Calculations on the band of the bend of SiH bonded to two Cl and Si (2 modes per cell) at the reacting site after the step SiH2Cl2(g) → SiHCl2* + H* (at two neighbouring top atoms (bare Si and bare Si)) on otherwise H-saturated Si(111) surface (1.2 nm² per periodic cell) with GGA-PBEsol (remark: not checked against measurements; the product may have lower forms) yield an infrared intensity (per cell, field normal to the surface) of 52 km/mol. With GGA-PBEsol, we obtain for the band of the O-H stretch of OH bonded to Si (one mode per cell) at the reacting site after the step O-H* + O-Hf(NEtMe)3* → (O)2Hf(NEtMe)2* + HNEtMe (earlier: Hf(NEtMe)4 binds at O-H and loses NEtMe as HNEtMe) on amorphous SiO2 slab bearing 4.1 OH per square nanometer of surface (1.5 nm² per periodic cell) (remark: not checked against measurements; one small patch, and a learned potential made the glass; the product may have lower forms; rough, from few k-points) an infrared intensity (per cell, summed over both in-plane directions) of 340 km/mol.